K4Na2LiAl3Ge2O12 [#1] by DFT (r2SCAN) -> density ρ 3.10 g/cm³, cohesive energy E_c 4.85 eV atom⁻¹
Y2CoRuGa2 [Pmc21] by DFT (r2SCAN) -> cell volume per atom 19 A^3/atom
SnTeO4F2 [P-421m] by HSEsol -> calculated E_g^dir 3.61 eV, calculated fundamental gap including spin–orbit effects 3.62 eV, density ρ 5.45 g/cm³, ΔE vs. competing phases 30 meV atom⁻¹
ordered AlSb0.5As0.5 [#160] by G0W0 with spin-orbit coupling -> calculated E_g 1.3 eV
BaCuSeF [#129] by DFT (r2SCAN) -> formation energy -2.3 eV atom⁻¹
YVRu2 [#123] by DFT (r2SCAN) (remark: the magnetic order is undecided) -> net magnetic moment μ 0.1 μB/atom
Ti6PtCd [#200] by DFT (r2SCAN) -> density ρ 7.40 g/cm³, ΔE vs. competing phases 53 meV atom⁻¹, cohesive energy E_c 4.68 eV atom⁻¹, DOS(E_F) 1.05 per eV per atom
Sr16Ta7MoO24N7F [#6] by DFT (r2SCAN) -> cell volume per atom 15 A^3/atom
CaYAlSiO6 [Pc] by DFT (r2SCAN) -> self-trapping energy E_ST of a hole 0.51 eV, depth of the hole polaron level 1.61 eV
Ag4PbBi2CdCr16O56 [#79] by DFT (r2SCAN) -> net magnetic moment μ 0.0 μB/atom
YIn3Se6 [#146] by DD-RSH-CAM with spin-orbit coupling -> calculated E_g 1.2 eV
LiAlS2 [#166] by r2SCAN+rVV10 -> net magnetic moment μ 0.0 μB/atom